Crystal & Space group & Method & Result \\
\hline
La2PtO5 & P21/c & r²SCAN & ΔH_f -2.60 eV per atom \\
WAl6O12 & #148 & HSE06 & computed minimum vertical gap between the valence and conduction bands 4.51 eV; volumetric mass density 5.31 g/cm^3; energy relative to competing phases 40 meV/atom \\
ZrSnGeO6 & P321 & r2SCAN+U+rVV10 & volume 11.2 Å³ per atom \\
CoPdGe & P4/nmm & r²SCAN & volume 13.7 Å³ per atom \\